Computed values

When NiCu in Pm-3m (at 12 GPa) is calculated with DFT-PBE, the mean Fermi velocity is 2.208 10⁵ m/s and the largest spin moment on one atom is 0.153 μB.
When AuSn<sub>3</sub> in Pm-3m, No. 221 is calculated with DFT-PBEsol, the mean Fermi velocity is 9.290 10⁵ m/s.
We ran WC on L12 VPt<sub>3</sub> (ε<sub>biax</sub> = -1.5% in the (111) plane, all other strains zero) (remark: doubtful) and found that its mean Fermi velocity is 2.643 10⁵ m/s.
We ran MS2 on ZrAl<sub>2</sub>Sn in Pmm2, No. 25 (ε_[100] = +2%, uniaxial) (remark: doubtful) and found that its mean Fermi velocity is 4.796 10⁵ m/s.
We ran RPBE on CoNiGeSi in P4mm and found that its mean Fermi velocity is 3.411 10⁵ m/s.
We ran DFT-PBE on Cu<sub>2</sub>AlSn in P-6m2, No. 187 and found that its mean Fermi velocity is 10.88 10⁵ m/s.
When NiSc in Pm-3m is calculated with MS2, the mean Fermi velocity is 6.304 10⁵ m/s.
When AlB2-type calcium disilicide is calculated with DFT-PBEsol (remark: doubtful), the mean Fermi velocity is 6.684 10⁵ m/s.
When ZrSe<sub>2</sub> (zirconium diselenide) in Fm-3m, No. 225 is calculated with rSCAN, the mean Fermi velocity is 3.251 10⁵ m/s.
We ran DFT-PBEsol on HfN (hafnium mononitride) in P6<sub>3</sub>/mmc, No. 194 (relaxed from P63/mmc) (remark: doubtful) and found that its mean Fermi velocity is 5.122 10⁵ m/s.
When AuYTe2 in R3m is calculated with PW91, the mean Fermi velocity is 2.010 10⁵ m/s.
We ran DFT-PBEsol on body-centered cubic elemental silver and found that its mean Fermi velocity is 13.72 10⁵ m/s.
We ran revTPSS on ordered W<sub>0.5</sub>Mo<sub>0.5</sub>N in Pmm2, No. 25 (ε_[100] = -1%, uniaxial) and found that its mean Fermi velocity is 5.414 10⁵ m/s.
We ran TPSS on rocksalt europium(II) sulfide in Fm-3m, No. 225 ([111] axis strained by +1.6%, remaining dimensions unchanged) and found that its mean Fermi velocity is 1.384 10⁵ m/s and its largest spin moment on one atom is 6.409 μB.
We ran WC on WSi<sub>2</sub> (tungsten disilicide) in Fm-3m, No. 225 (remark: doubtful) and found that its mean Fermi velocity is 4.764 10⁵ m/s.
When InBi in P4/nmm is calculated with DFT-r2SCAN (remark: doubtful), the mean Fermi velocity is 6.996 10⁵ m/s.